First-principles data

formula & symmetry & functional & average Pd 3d5/2 screening shift [eV] \\
\hline
hexagonal Ge$_{3}$PdSc$_{2}$ & #194 & DFT (r2SCAN) & 0.70 \\